First-principles data

With PET-OMat-S (machine-learned potential), we obtain for the (100) surface of Ga3PAs2 [Imm2] (4.0 Å film) a surface energy of 0.48 J/m². With rSCAN, we obtain for the (100) surface of D022 TaAl3 [I4/mmm] (9.7 Å film) (remark: doubtful: it includes the strain energy of another functional's geometry) a surface energy of 2.10 J/m². With PET-MAD-S 1.6 (machine-learned potential), we obtain for a monoclinic AlInGa₄P₄As₂(010) slab [No. 8] (11.9 Å thick film) a surface energy of 0.83 J/m². Calculations on the (010) surface of HfMoAs4 [Cm] (8.4 Å film) with PET-OMAD-S (machine-learned potential) yield a surface energy of 1.56 J/m². Calculations on a hexagonal Re₃N(11-20) slab [No. 187] (5.6 Å thick film) with PET-OMAD-S (machine-learned potential) yield a surface energy of 3.62 J/m². With PET-MAD-S 1.6 (machine-learned potential), we obtain for the (10-10) face of hexagonal GaSe (gallium(II) selenide) [No. 194] (13.3 Å thick film) a surface energy of 0.26 J/m². Calculations on a monoclinic SiGe₂N₄(010) slab [No. 11] (6.0 Å thick film) with DFT (PBEsol) yield a surface energy of 2.28 J/m². Calculations on an orthorhombic YSc₂N₃(010) slab [No. 71] (6.9 Å thick film) with DFT (PBE) (remark: doubtful: it includes the strain energy of another functional's geometry) yield a surface energy of 1.03 J/m². With DFT (PBE), we obtain for a rutile titania(001) slab [No. 136] (7.4 Å thick film) (remark: doubtful: it includes the strain energy of another functional's geometry) a surface energy of 1.56 J/m². In the lab, TiO2 (rutile, P42/mnm) shows a mean surface energy of 2.2 J/m² (calorimetry). Calculations on the (0001) surface of α-Ga2O3 [R-3c] (9.0 Å film) with r2SCAN+rVV10 (remark: doubtful: it includes the strain energy of another functional's geometry) yield a surface energy of 1.50 J/m². With r2SCAN meta-GGA, we obtain for the (001) face of karrooite (magnesium dititanate) (15.0 Å thick film) a surface energy of 1.41 J/m². Calculations on a rhombohedral ordered HgS₀.₆Te₀.₄(11-20) slab [No. 160] (4.4 Å thick film) with PET-OMat-S (machine-learned potential) yield a surface energy of 0.04 J/m². With DFT (PBEsol), we obtain for the (111) surface of Mo [Im-3m] (4.5 Å film) a surface energy of 3.30 J/m². Experiment gives Mo (bcc, Im-3m) a mean surface energy of 2.2 J/m². With SevenNet-l3i5 (machine-learned potential), we obtain for a trigonal In₂AlAs₃(11-20) slab [No. 156] (4.3 Å thick film) a surface energy of 0.41 J/m². With r2SCAN meta-GGA, we obtain for a 9R-zinc(II) sulfide(11-20) slab (5.8 Å thick film) (remark: doubtful: it includes the strain energy of another functional's geometry) a surface energy of 0.55 J/m². With PET-OMat-S+D3(BJ) (machine-learned potential), we obtain for an orthorhombic ordered In₀.₅Ga₀.₅N(010) slab [No. 26] (5.9 Å thick film) a surface energy of 1.62 J/m².